DFT results

| Crystal | Symmetry | Functional | Result |
|---|---|---|---|
| Cs5NpO5 | C2/m | r²SCAN+rVV10 | net spin moment 0.00 μB per atom |
| Rb2PbNb2O7 | #44 | r²SCAN shifted to the HSE06 gap | n(0) 2.09; high-frequency dielectric constant ε∞ 4.37; n(589 nm) 2.15; birefringence Δn at long wavelengths 0.055; 589 nm birefringence 0.060; Abbe value 26 |